The band of the scissor of NH2 bonded to Hf (one mode per cell) at the reacting site after the step O-HfBr3* + NH3 → O-HfBr2(NH2)* + HBr (earlier: HfBr4 binds at O-H and loses Br as HBr) on α-cristobalite SiO2(101) with 4.9 single silanols per nm² (1.6 nm² cell) was studied in rev-vdW-DF2 (remark: such values missed their lab check in r2SCAN+rVV10; the product may have lower forms), where its harm. freq. equals 1491 cm^-1.